DFT results

r2SCAN run on Ce2PtRh3Si4 (Ibam) finished: magnetization M = 0.01 μB/atom
r²SCAN+rVV10 run on MgTiN2 (R-3m) finished: magnetization M = 0.00 μB/atom
r2SCAN run on Co3Ni2Y (Cmmm) finished: magnetization M = 0.92 μB/atom
r²SCAN+U run on O6UY3 (R-3) (remark: the magnetic order is undecided) finished: magnetization M = 0.30 μB/atom
r2SCAN run on AgC2Li (P-6m2) finished: magnetization M = 0.00 μB/atom
r2SCAN run on GeSeU (I4/mmm) finished: magnetization M = 0.00 μB/atom
r²SCAN+rVV10 run on AuBrMo2S4 (Cmm2) finished: magnetization M = 0.00 μB/atom
r2SCAN run on indium antimonide (InSb) (Immm) finished: magnetization M = 0.00 μB/atom
r²SCAN+rVV10 run on ClGaGd (P-3m1) finished: magnetization M = 0.00 μB/atom
r²SCAN+rVV10 run on PdPt6Th2U (I4/mmm) finished: magnetization M = 0.00 μB/atom
r2SCAN run on Li3O9Ti4 (Cm) (remark: the magnetic order is undecided) finished: magnetization M = 0.06 μB/atom
r2SCAN run on Co2O6Rh (P-31m) finished: magnetization M = 0.11 μB/atom
r2SCAN run on kalistrontite (potassium strontium sulfate) finished: magnetization M = 0.00 μB/atom
HSE06 run on AgI6LuRb2 (Fm-3m) finished: magnetization M = 0.00 μB/atom
HSEsol run on CdF6Tl4 (C2/m) finished: magnetization M = 0.00 μB/atom
r2SCAN run on orthorhombic Pt3Si finished: magnetization M = 0.00 μB/atom
PBEsol run on CoIrOs (P3m1) finished: magnetization M = 0.03 μB/atom
r²SCAN+rVV10 run on CdPd2Te3 (P-3m1) finished: magnetization M = 0.00 μB/atom
r²SCAN+U+rVV10 run on MnMoO4·H2O (C2/c) finished: magnetization M = 0.00 μB/atom
r²SCAN+rVV10 run on Ar2F3K3 (Immm) finished: magnetization M = 0.00 μB/atom
r²SCAN+D4 run on Cl2F2Ge (P21/c) finished: magnetization M = 0.00 μB/atom
r²SCAN+U run on Co2AsO6 (Pnn2) finished: magnetization M = 0.11 μB/atom
PBE run on Au2In4Mg3 (I4/mmm) finished: magnetization M = 0.00 μB/atom
r2SCAN run on KNaO (P4/nmm) finished: magnetization M = 0.00 μB/atom
r2SCAN run on CoH7Mn2 (C2) finished: magnetization M = 0.00 μB/atom
r2SCAN run on H2I2K (P-4m2) finished: magnetization M = 0.00 μB/atom
HSEsol run on LiYP2Se6 (P-31c) finished: magnetization M = 0.00 μB/atom
r2SCAN run on BiPd (R3) finished: magnetization M = 0.00 μB/atom
r2SCAN run on TlNO3 (P31) finished: magnetization M = 0.00 μB/atom
r2SCAN run on Ba2CrP2 (Ibam) finished: magnetization M = 0.00 μB/atom
PBE run on InLi2 (Cmcm) finished: magnetization M = 0.00 μB/atom
r²SCAN+rVV10 run on BaCl6Pb2 (P-62c) finished: magnetization M = 0.00 μB/atom